DFT results

* trigonal CoPtCu(11-20) surface [P3m1, trigonal], film thickness 4.0 Å: PBEsol net magnetic moment 0.78 μB per atom
* rhombohedral Ga13C2 [R-3m, rhombohedral]: PBEsol (remark: doubtful) density of states within about 0.4 eV of the Fermi level 0.249 states/eV per atom
* hexagonal TaWS2Se2 [P-6m2, hexagonal], As substituting for S (As_{S}), doped with 25% arsenic: PBE+D3(BJ) density of states within about 0.4 eV of the Fermi level 0.456 states/eV per atom
* trigonal ordered Sn0.5Ge0.5 [P-3m1, trigonal], P substituting for Ge (P_{Ge}) (next to 1 Ge and 3 Sn), doped with 6.25% phosphorus: PBEsol density of states within about 0.4 eV of the Fermi level 0.175 states/eV per atom